First-principles data

CdSe (cadmium(II) selenide) (space group F-43m, #216), decohesion between adjacent (100) planes, cleaved between atomic layers 1.53 Å apart, one surface Se-terminated and the other Cd-terminated by DFT (r2SCAN) (remark: may depend on the slab's thickness) → unrelaxed cleavage energy at full separation 2.904 J m-2
GaN (gallium mononitride) (space group F-43m, #216), decohesion between adjacent (110) planes, cleaved between atomic layers 1.59 Å apart, each surface terminated by both Ga and N by DFT (r2SCAN) → unrelaxed separation energy at an opening displacement of 1.05 Å 3.245 J m-2, unrelaxed separation energy at an opening displacement of 1.4 Å 4.000 J m-2, unrelaxed separation energy at an opening displacement of 1.9 Å 4.595 J m-2, unrelaxed separation energy at an opening displacement of 2.6 Å 4.933 J m-2, unrelaxed separation energy at an opening displacement of 3.6 Å 5.065 J m-2, unrelaxed cleavage energy at full separation 5.102 J m-2
Cu3Au (space group Pm-3m), cleavage on the (111) plane, L12 structure, cut between atomic planes 2.16 Å apart, with Cu and Au outermost on both sides by DFT (r2SCAN) → unrelaxed separation energy at an opening displacement of 0.15 Å 0.102 J m-2, unrelaxed separation energy at an opening displacement of 0.3 Å 0.332 J m-2, unrelaxed separation energy at an opening displacement of 0.45 Å 0.610 J m-2, unrelaxed separation energy at an opening displacement of 0.49 Å 0.686 J m-2, unrelaxed separation energy at an opening displacement of 0.6 Å 0.892 J m-2, unrelaxed separation energy at an opening displacement of 0.8 Å 1.238 J m-2
Fe (elemental iron) (space group Im-3m, #229), cleavage fracture along a (110) sheet of H_i defects, H coverage 4.55 atoms nm⁻² or 1 per 4 primitive 1×1 cells, no net cell charge, cleavage through a 1.97 Å interlayer gap by DFT-PBEsol → unrelaxed separation energy at an opening displacement of 2.2 Å 4.925 J m-2, unrelaxed cleavage energy at full separation 5.305 J m-2
CdS (cadmium monosulfide) (space group F-43m, #216), decohesion between adjacent (111) planes, cleaved between atomic layers 2.54 Å apart, one surface Cd-terminated and the other S-terminated by DFT (r2SCAN) → unrelaxed separation energy at an opening displacement of 0.15 Å 0.058 J m-2, unrelaxed separation energy at an opening displacement of 0.3 Å 0.192 J m-2, unrelaxed separation energy at an opening displacement of 0.45 Å 0.364 J m-2, unrelaxed separation energy at an opening displacement of 0.6 Å 0.551 J m-2, unrelaxed separation energy at an opening displacement of 0.8 Å 0.801 J m-2, unrelaxed separation energy at an opening displacement of 1.05 Å 1.092 J m-2
Si2N2O (disilicon dinitride oxide) (space group Cmc21, #36), decohesion between adjacent (100) planes, sinoite structure, axes c < b < a, cut through an atomic plane whose atoms are shared between the two sides, O-terminated on both by DFT (r2SCAN) (remark: this cut was chosen for its relaxed work, and a flat one may break fewer bonds) → unrelaxed separation energy at an opening displacement of 0.15 Å 0.325 J m-2, unrelaxed separation energy at an opening displacement of 0.3 Å 1.023 J m-2, unrelaxed separation energy at an opening displacement of 0.45 Å 1.836 J m-2, unrelaxed separation energy at an opening displacement of 0.6 Å 2.638 J m-2, unrelaxed separation energy at an opening displacement of 0.8 Å 3.601 J m-2, unrelaxed separation energy at an opening displacement of 1.05 Å 4.579 J m-2
BAs (boron monoarsenide) (space group F-43m, #216), decohesion between adjacent (111) planes, cleaved between atomic layers 2.07 Å apart, one surface B-terminated and the other As-terminated by DFT (r2SCAN) (remark: may depend on the slab's thickness) → unrelaxed cleavage energy at full separation 4.452 J m-2